First-principles data

compound & system & functional & remark & initial-state Hf 4f binding-energy shift from the perfect crystal (one atom 3.1 Å from the defect's centre) [eV] & initial-state Hf 4f binding-energy shift from the perfect crystal (one atom 3.9 Å from the defect's centre) [eV] \\
\hline
monoclinic hafnium oxide & Hf-site Si complexed with Hf-site Mg, charge state -2 & r2SCAN & such values missed their lab check, which had only other elements & -0.27 & -0.59 \\